Simulation summary

Calculations on the etch step (*O)SiF3 + HF(g) → *OH + SiF4(g) (HF breaking the last Si-O back bond; once the site has reacted with 1 HF) on F-terminated α-quartz SiO2(0001) (9.7 F/nm²) (lateral cell size: 1.44 nm²) with transition-state theory on HSE06-D3(BJ)//r²SCAN+rVV10 (remark: r2SCAN+rVV10 missed its lab check on barriers) yield a log10 of the reaction rate per free site in s⁻¹ from the gas phase at 1 Torr and 25 °C of -14.1, a log10 of the reaction rate per free site in s⁻¹ from the gas phase at 1 Torr and 250 °C of -7.2, a log10 of the reaction rate per free site in s⁻¹ from the gas phase at 1 Torr and 600 °C of -3.5, a base-10 logarithm of the first-order rate constant in s⁻¹ for reaction of the adsorbed reactant at 25 °C of -8.2 and a base-10 logarithm of the first-order rate constant in s⁻¹ for reaction of the adsorbed reactant at 250 °C of -0.1.

With TASK on r²SCAN geometries, we obtain for monoclinic β-Ga2O3 (C2/m) with 4.17% of the Ga atoms replaced by Ti (1.6×10²¹ cm⁻³) (charge-neutral periodic doping, site bonded to 6 oxygen atoms, cell fixed to the undoped r2SCAN lattice, dopant site symmetry m, no spin-orbit interaction) (remark: not checked against measurements) a mean energy of the second-lowest majority-spin Ti d level in the conduction band (above the valence band edge) of 7.08 eV, a bottom of the second-lowest majority-spin Ti d level in the conduction band (above the valence band edge) of 6.67 eV, a top of the second-lowest majority-spin Ti d level in the conduction band (above the valence band edge) of 7.60 eV, a filling of the second-lowest majority-spin Ti d level in the conduction band of 0.0 % and a share on Ti of the second-lowest majority-spin Ti d level in the conduction band of 47 %.

With PBEsol, we obtain for monoclinic P21/c HfO2 with 3.12% cation-site Mg doping and 1.56% of O sites vacant for charge compensation (σ = 0, single SQS configuration, Hf31MgO63) (remark: not checked against measurements) a minimum pseudocubic lattice parameter of 5.102 Å, an intermediate pseudocubic lattice constant of 5.168 Å and a longest pseudocubic lattice constant of 5.271 Å.

With RPBE//r²SCAN+rVV10, we obtain for the reaction BH3(g) → BH2* + H* (dissociative adsorption; BH2 goes to the Ge atom and H to the Si atom) at the two atoms of one dimer (bare Ge and bare Si) on 2×1-reconstructed clean Ge(001) (2.56 nm² simulation cell) (remark: not checked against measurements; other bonds change too) a ΔE_rxn from the separated reactants to the product of -1.30 eV.